First-principles data

Within r²SCAN+rVV10, polar orthorhombic (Pca21) Hf0.5Zr0.5O2 ((111) film with ε_xx = ε_yy = -2% in the film plane, one quasirandom Hf16Zr16O64 supercell, monodomain, index 1 for the long axis, index 3 for the polarization direction relative to fluorite) is found to have an e33^clamped-ion of 0.65 C/m², an internal-strain part of the piezoelectric stress constant e33 of -2.59 C/m² and a clamped-ion elastic constant C33 of 460 GPa.